Simulation summary

Na3CuO3 in P42/mnm, -1.5% biaxial strain in the (110) plane; B3LYP; calculated bandgap energy 3.06 eV
CuGaSSe in P3m1; r²SCAN+D3(BJ)-ATM; calculated bandgap energy 0.00 eV; vs measured: CuGaSSe (I-42d): optical gap = 1.92 eV (temperature not clearly stated, probably 77 K, absorption)
Zn3SeTe2 in I-4m2; PBE0@PBE; calculated bandgap energy 2.69 eV
Ga3Al3Sb3Bi2As in Cm, at 3 GPa; HSE06 hybrid DFT; calculated bandgap energy 1.05 eV
CdZn4S4Se in R3m; DFT (PBEsol); calculated bandgap energy 1.36 eV
TiSi2C3 in I-4m2, +1% biaxial strain in the (001) plane; HSEsol; calculated bandgap energy 1.62 eV
PbS in Fm-3m, on the lattice of PbSe; DFT (PBE); calculated bandgap energy 0.78 eV; vs measured: unstrained PbS (galena, Fm-3m): band gap = 0.4 eV
MnFeTe2 in P-3m1, +1% biaxial strain in the (0001) plane, other dimensions held; DFT (PBEsol); calculated bandgap energy 0.00 eV
Bi3SbSeTe5 in Cm; HSE06@PBE; calculated bandgap energy 0.83 eV
ordered GeSe0.5S0.5, two-dimensional structure; DFT (PBE); calculated bandgap energy 1.04 eV
Zn2PI in R3m, at 1 GPa; HSE06@PBE; calculated bandgap energy 1.87 eV
BaNdV2O5 in P4/mmm; DFT (PBEsol); calculated bandgap energy 0.00 eV
B2 VMn; DFT (PBEsol); calculated bandgap energy 0.00 eV
Ti3NbSi2Ge2 in Pmmm; TPSS; calculated bandgap energy 0.00 eV
rutile hafnium oxide; r²SCAN+D3(BJ)-ATM; calculated bandgap energy 4.55 eV; vs measured: HfO2 (amorphous): band gap = 5.7 eV (electron energy loss spectroscopy)
Ir2PtNi in P3m1; DFT (PBEsol); calculated bandgap energy 0.00 eV